1. Nb2Si3C5 (I-4m2): hybrid DFT (HSE06) calculated E_g 0.0 eV
2. C4H12F4O2Se2Sn2 (P-1): DFT (LDA) atomic volume 10 Å^3/atom
3. CS2 (Cmce), at 2 GPa: HSE06+D3 (remark: doubtful) hole conductivity effective mass (directional harmonic mean) 0.941 mₑ
4. ordered BaZn3.5Cd0.5 (P-4m2): vdW-DF-C09 calculated E_g 0.0 eV